Simulation summary

Compound & Space group & System & experiment & Functional & Remark & Result \\
\hline
tetragonal HfZrZn₂Ga₄ & I4/mmm, #139 & - & - & WC & - & D(E) averaged from about 0.4 eV below to about 0.4 eV above EF 0.268 states/eV per atom \\
TaSiGe2 & P-4m2 & - & - & HSE & doubtful: it includes the strain energy of another functional's geometry & energy of mixing ΔE_mix (reference states: SiGe and TaGe, both in space group F4̄3m) 188.3 meV/atom \\
tetragonal Y₃PdAg₂(1 1 0) slab & P4/mmm, #123 & t_film = 10.0 Å & - & HSE & - & computed electronic band gap 0.00 eV \\
Ba2CN2I2 & C2/m & (010) surface, 4.7 Å film & - & HISS & - & computed electronic band gap 4.60 eV \\
trigonal Zr₈NO₂(101̄0) slab & P3̄m1, #164 & t_film = 17.5 Å & - & HSE03 & doubtful: it includes the strain energy of another functional's geometry & γ_surf 1.54 J/m² \\
Rb2RuCl5Br & I4mm & - & - & WC & doubtful: it includes the strain energy of another functional's geometry & formation energy from the elements -1.42 eV per atom \\
orthorhombic BaRu₂O₆(1 0 0) slab & Pbam, #55 & t_film = 9.0 Å & - & SCAN+rVV10 & - & D(E) averaged from about 0.2 eV below to about 0.2 eV above EF 0.493 states/eV per atom \\
MgSnSi2O6 & R3 & sheet, 2 layers & - & PBEsol+D3(BJ) & - & computed electronic band gap 2.76 eV \\
tetragonal Sc₅GaTe₄ & I4/m, #87 & - & - & HSE & doubtful: it includes the strain energy of another functional's geometry & formation energy from the elements -1.19 eV per atom \\
rhombohedral PuRh₃ & R3̄m, #166 & - & - & GGA-PBEsol & - & unit cell dimension a 5.564 Å; cell length c 6.806 Å; density ρ 15.09 g/cm^3; average nearest-neighbor distance 2.780 Å; mean bond length at the Pu site for 12-fold coordination 2.781 Å \\
Rh3Co7 & Cm & Ag substituting for Rh (next to 10 Co and 2 Rh), 1 in 9 & - & GGA-PBEsol & doubtful: it relaxed to a cell whose proportions differ from the given one's by over 8% & D(E) averaged from about 0.4 eV below to about 0.4 eV above EF 1.149 states/eV per atom; electron spin polarization in an energy window around EF -22.55 %; cell spin magnetic moment 40.02 μB; max. atomic spin moment ms 1.816 μB \\
tetragonal Y₅Ir₄Ni & P4/mmm, #123 & - & - & HSE & - & computed electronic band gap 0.00 eV \\
trigonal AgAlS₂ (silver aluminum sulfide) & P3m1, #156 & sodium substitutional on silver, 11.1% Na doping & undoped AgAlS2 (chalcopyrite, I-42d): band gap 3.13 eV & MN15 & - & computed largest energy gap near the Fermi level 4.673 eV; computed occupied-unoccupied gap 4.673 eV \\
monoclinic GeSi₃ & Pm, #6 & neutral vacancy on the silicon sublattice (site 10 of 12), supercell size: 32 atoms, chemical potential limit: Ge-rich & - & GGA-PBEsol & - & formation energy 2.59 eV \\
LuCuO2 & R-3m & (11-20) surface, 3.4 Å film & - & AM05 & - & CBM depth below vacuum 2.44 eV \\
tetragonal Y₂Ni₄CuP₃ & P4̄m2, #115 & neutral vacancy on the yttrium sublattice, supercell of 40 atoms & - & GGA-PBEsol & - & D(E) averaged from about 0.4 eV below to about 0.4 eV above EF 0.547 states/eV per atom \\
Au3Cu & Pm-3m & Cr substituting for Au, 16.7% Cr & - & mBEEF & - & D(E) averaged from about 0.4 eV below to about 0.4 eV above EF 0.303 states/eV per atom; electron spin polarization in an energy window around EF -4.28 %; cell spin magnetic moment 4.561 μB; max. atomic spin moment ms 3.968 μB \\
trigonal Nb₆Mn₃O₁₁ & P3̄m1, #164 & neutral vacancy on the oxygen sublattice (next to 4 Nb), supercell of 40 atoms & - & r²SCAN & not the ground state & mean outward NN displacement Δr around the defect 0.006 Å; max. displacement of host atoms 0.039 Å \\
trigonal BeZnTe₂(112̄0) slab & P3m1, #156 & t_film = 4.1 Å & - & GGA-PBEsol & - & computed electronic band gap 2.82 eV \\
Ti5In2Bi & I4/mmm & (100) surface, 4.2 Å film & - & HSE & - & workfunction 4.05 eV \\
Pt2SnBi & Pmmn & - & - & MS-PBEl & - & computed electronic band gap 0.00 eV \\
orthorhombic Ti₂Cl₃I₃ & Amm2, #38 & - & - & rVV10 & doubtful: the moment doesn't fit the electron count, so bands are partly filled on this k-mesh & D(E) averaged from about 0.4 eV below to about 0.4 eV above EF 0.890 states/eV per atom; electron spin polarization in an energy window around EF 11.57 %; max. atomic spin moment ms 0.088 μB \\
beta-gallium telluride & - & lead substitutional on tellurium, substitution level 1/16 & - & DFT-LDA & doubtful: it includes the strain energy of another functional's geometry & substitutional energy 1.94 eV \\
cubic aluminum nitride & F4̄3m, #216 & lithium substitutional on aluminum, substitution level 1/27 & - & PBEsol+SOC & - & cell spin magnetic moment 1.998 μB; max. atomic spin moment ms 0.253 μB; magnitude of the largest atomic orbital magnetic moment 0.001 μB \\